DFT results

crystal & symmetry & case & functional & remark & result \\
\hline
delta-AuSn & P6$_{3}$/mmc & substitutional Re impurity at the Sn site, 1 of 16 replaced & DFT-PBEsol & doubtful & net spin moment of the cell 1.929 μB \\
ilmenite-type ZnGeO3 & R-3 & Au-for-Zn substitution (AuZn), 1 in 8 & SCAN & - & net spin moment of the cell 1 μB; largest spin moment on one atom 0.553 μB \\
cubic Tl3TaS4 & I-43m & Mo-for-Ta substitution (MoTa), 1 in 4 & BEEF-vdW & - & net spin moment of the cell 0.998 μB; largest spin moment on one atom 0.696 μB \\
orthorhombic Ca2SnO4 & Pbam & vanadium-for-Sn substitution, 1 in 4 & DFT-PBEsol & - & net spin moment of the cell 1 μB; largest spin moment on one atom 0.794 μB \\
trigonal ordered Mg0.125Cd0.5Hg0.375S & P3m1 & Sb-for-Hg substitution (SbHg) (site 3 of 3), 1 in 9 & DFT (r2SCAN) & doubtful: the moment doesn't fit the electron count, so bands are partly filled on this k-mesh & net spin moment of the cell 0.556 μB; largest spin moment on one atom 0.193 μB \\
beta-TaNO & - & Pt-for-Ta substitution (PtTa), 1 in 8 & DFT (r2SCAN) & - & net spin moment of the cell 1 μB; largest spin moment on one atom 0.567 μB \\
rhombohedral Sr3V2O8 & R-3m & Ce-for-Sr substitution (Ce_{Sr}) (6-fold site), 1 in 6 & DFT (r2SCAN) & doubtful: the cell isn't fully relaxed & net spin moment of the cell 2 μB; largest spin moment on one atom 1.092 μB \\
Li2CoSnS4 & Pc & Ni substituting for Li (site 2 of 2), 1 in 8 & DFT (r2SCAN) & - & net spin moment of the cell 13 μB; largest spin moment on one atom 2.405 μB \\
triclinic MnBiNbO5 & P1 & Pb-for-Bi substitution (PbBi), 1 in 4 & r2SCAN+rVV10 & - & net spin moment of the cell 1 μB; largest spin moment on one atom 4.287 μB \\
ilmenite-type NiTiO3 & - & Mn-for-Ti substitution (MnTi), 7.14% Mn & DFT-PBEsol & not the ground state & net spin moment of the cell 31 μB; largest spin moment on one atom 2.583 μB \\
chalcopyrite CuInS2 & I-42d & Cr substituting for In, 1 in 8 & N12 & - & net spin moment of the cell 2.998 μB; largest spin moment on one atom 2.926 μB \\
hexagonal Ba2SrCl6 & P-62m & S-for-Cl substitution (SCl) (12-fold site), 8.33% S & DFT (r2SCAN) & - & net spin moment of the cell 1 μB; largest spin moment on one atom 0.773 μB \\
orthorhombic LiAlSi2O6 & C222 & Hg-for-Al substitution (HgAl), 1 in 4 & DFT (r2SCAN) & - & net spin moment of the cell 1 μB; largest spin moment on one atom 0.218 μB \\
monoclinic ordered Cd0.125Zn0.875S & Pm & As-for-S substitution (AsS) (site 6 of 8), 1 in 16 & DFT (r2SCAN) & doubtful & net spin moment of the cell 0.333 μB; largest spin moment on one atom 0.109 μB \\
monoclinic ordered Cd0.6Zn0.4S0.4Te0.6 & Cm & neutral interstitial H atom (H_{i}), 30-atom cell & Hartree-Fock & doubtful: the run may have ended in a false, metastable or unconverged electronic or spin state & net spin moment of the cell 0.500 μB; largest spin moment on one atom 0.142 μB \\
monoclinic CsAlTe2 & C2 & As-for-Te substitution (AsTe) (4-fold site), 1 in 16 & HLE17 & - & net spin moment of the cell 1 μB; largest spin moment on one atom 0.418 μB \\
cubic Ti4Co7Ge6 & Im-3m & As-for-Co substitution (AsCo) (6-fold site), 1 in 14 & DFT-PBEsol & doubtful & net spin moment of the cell 0.034 μB \\
tetragonal ordered CdS0.75Se0.25 & P-4m2 & neutral Cd-site vacancy (VCd) (next to 2 S and 2 Se), 32-atom cell & DFT-PBEsol & doubtful: the moment doesn't fit the electron count, so bands are partly filled on this k-mesh & net spin moment of the cell 0.579 μB; largest spin moment on one atom 0.060 μB \\
monoclinic ordered Ga0.625Al0.375As0.75Sb0.25 & Pm & neutral As-site vacancy (VAs) (site 6 of 6), 32-atom cell & AM05 & doubtful & net spin moment of the cell 0.332 μB; largest spin moment on one atom 0.040 μB \\
tetragonal Cs3CoCl5 & I4/mcm & Se-for-Cl substitution (SeCl) (next to 1 Co), 1 in 20 & DFT-PBEsol & - & net spin moment of the cell 13 μB; largest spin moment on one atom 2.457 μB \\
monoclinic CaSeO3 & P2_1/c & H-for-O substitution (HO) (site 2 of 3), 1 in 24 & DFT (r2SCAN) & - & net spin moment of the cell 1 μB; largest spin moment on one atom 0.239 μB \\
2H β-GaSe & - & B-for-Se substitution (BSe), 1 in 16 & r2SCAN+D3(BJ)-ATM & doubtful: the moment doesn't fit the electron count, so bands are partly filled on this k-mesh & net spin moment of the cell 0.842 μB; largest spin moment on one atom 0.076 μB \\
layered LiNbO2 & - & Ir-for-Li substitution (IrLi), 25% Ir & revTPSS & - & net spin moment of the cell 1.943 μB \\
tetragonal LiSr2CuO4 & P4/mmm & neutral Cu antisite on the Li site (CuLi), 32-atom cell & PBEsol+U & doubtful & net spin moment of the cell 0.223 μB; largest spin moment on one atom 0.196 μB \\